First-principles data

ordered Al0.875In0.125N (P-3m1, no. 164) | HSE | computed band-gap energy 5.18 eV